formula & case & method & result \\
\hline
tetragonal strontium nickel tungstate & Fe incorporated on the Ni sublattice, 1 of 4 replaced & r²SCAN & cell spin magnetic moment 8.001 Bohr magnetons; maximum local spin moment 2.017 Bohr magnetons \\
V2Nb4C3 & (10-10) surface slab, film thickness ca. 9 Å, Miller–Bravais indices {11-20} in the underlying hexagonal lattice & vdW-DF & density of electronic states g(E) within roughly 0.2 eV on either side of the Fermi level 0.682 states/eV per atom \\